[DFT (PBE)] hcp zirconium(10-10), 16.5 Å thick (remark: doubtful: it includes the strain energy of another functional's geometry): surface energy = 1.64 J m-2 [observed: Zr (α (hcp), P63/mmc): mean surface energy = 1.9 J/m²]
[DFT (PBE)] bismuth selenochloride(001) [Pnma], 7.8 Å thick: calculated energy band gap = 1.80 eV
[PBEsol+D3] MgZnCl4 [C2/m], sheet, 2 layers: VBM depth below vacuum = 8.06 eV
[PBE+D3(BJ)] Sb2As2Se3Te3 [Cm], neutral tellurium vacancy (VTe) (site 1 of 3), calculated in a cell of 30 atoms: mean outward displacement of first-shell atoms from the defect site = -0.048 Å, largest host-atom relaxation distance = 0.212 Å
[DFT (LDA)] ZrSSe [Cm], free-standing 2D crystal, 1L nanosheet (remark: doubtful): EA = 5.57 eV
[hybrid DFT (HSE06)] α-quartz silica(10-10), 7.1 Å thick (remark: doubtful: the cell's symmetry or starting geometry may have kept it from a lower structure): VBM depth below vacuum = 8.52 eV [observed: SiO2 (amorphous): ionisation energy = 9.4 eV]
[DFT (PBEsol)] Au3CuSn4(10-10) [P-3m1], 7.4 Å thick: DOS within ~0.2 eV of EF = 0.548 states/eV per atom
[HSE06@PBE] SnGeO4 [Pc]: calculated widest gap in the density of states around EF = 4.361 eV, calculated energy separation between the highest filled and lowest empty states = 4.361 eV